Simulation summary

Task: estimate the revTPSS result for tetragonal ordered Mg0.25Hg0.75Te (space group P-4m2).
Answer: heat of formation -0.29 eV/atom

Task: estimate the DFT (PBEsol) result for monoclinic lanthanum yttrium thallium telluride (LaYTl2Te4) (space group P2/m).
Answer: heat of formation -1.05 eV/atom

Q: What does DFT (PBEsol) give for hexagonal barium zinc germanide (BaZnGe) (space group P63/mmc)?
A: The heat of formation is -0.51 eV/atom.

Q: What does MS0 give for monoclinic GaInPAs (space group Pm) (remark: doubtful: it includes the strain energy of another functional's geometry)?
A: The heat of formation is -0.29 eV/atom.

Q: What does PBEsol+D3(BJ) give for orthorhombic Na2SICl3Br2 (space group Fmm2) (remark: doubtful: it includes the strain energy of another functional's geometry)?
A: The heat of formation is -0.94 eV/atom.

Q: What does r2SCAN meta-GGA give for MgSbSe2Br (space group C2/m)?
A: The heat of formation is -0.99 eV/atom.

Q: What does DFT (PBEsol) give for CoRh3Fe2Ga2 (space group Fmmm)?
A: The heat of formation is -0.31 eV/atom.

Q: What does HSE06 hybrid DFT give for rhombohedral yttrium gallium aluminum nitride (Y2Ga2AlN5) (space group R-3m)?
A: The heat of formation is -0.84 eV/atom.

Q: What does rSCAN give for monoclinic lead cadmium tin selenide (Pb2CdSn3Se6) (space group C2/m) (remark: doubtful: it includes the strain energy of another functional's geometry)?
A: The heat of formation is -0.53 eV/atom.

Q: What does PET-OMAD-S (machine-learned potential) give for tetragonal Be2Li2PSb (space group P4mm)?
A: The heat of formation is -0.38 eV/atom.

Task: estimate the RPA@PBEsol result for orthorhombic TiIrPtCo intermetallic (space group Pmmm) (remark: doubtful: it includes the strain energy of another functional's geometry).
Answer: heat of formation -0.66 eV/atom

Task: estimate the DFT (PBEsol) result for trigonal Pt9MgAl2 intermetallic (space group P-3m1).
Answer: heat of formation -0.66 eV/atom

Q: What does r2SCAN meta-GGA give for CsPbSbBr6 (space group P312)?
A: The heat of formation is -1.24 eV/atom.

Q: What does r2SCAN meta-GGA give for KMgAuSe2 (space group P2/c)?
A: The heat of formation is -1.09 eV/atom.

Q: What does HSE06 hybrid DFT give for monoclinic PbSnC3Si3 (space group Pm)?
A: The heat of formation is 0.63 eV/atom.

Task: estimate the HSE06 hybrid DFT result for orthorhombic Al4AsBi3 (space group Pmm2).
Answer: heat of formation -0.15 eV/atom

Q: What does HSE06 hybrid DFT give for tetragonal AgY4Ga3 intermetallic (space group P4/mmm) (remark: doubtful: it includes the strain energy of another functional's geometry)?
A: The heat of formation is -0.61 eV/atom.

Task: estimate the MACE-MPA-0 (machine-learned potential) result for hexagonal barium gold oxide (BaAuO2) (space group P63/mmc).
Answer: heat of formation -1.52 eV/atom

Task: estimate the DFT-LDA result for orthorhombic Pb3TeO4I2 (space group Amm2) (remark: doubtful: it includes the strain energy of another functional's geometry).
Answer: heat of formation -1.37 eV/atom

Q: What does PET-MAD-S 1.6 (machine-learned potential) give for orthorhombic Ge3Si2C3 (space group Fmm2)?
A: The heat of formation is 0.32 eV/atom.

Task: estimate the r2SCAN meta-GGA result for tetragonal SrMg2PtPb intermetallic (space group I4mm).
Answer: heat of formation -0.61 eV/atom

Q: What does r2SCAN+rVV10 give for orthorhombic MoNb3CN2 (space group Immm)?
A: The heat of formation is -0.90 eV/atom.

Q: What does DFT (PBEsol) give for Ta5WLi4 (space group Cmmm)?
A: The heat of formation is 0.35 eV/atom.

Q: What does PET-MAD-S 1.6 (machine-learned potential) give for tetragonal magnesium mercury lead phosphide (MgHgPb2P4) (space group I-4)?
A: The heat of formation is -0.02 eV/atom.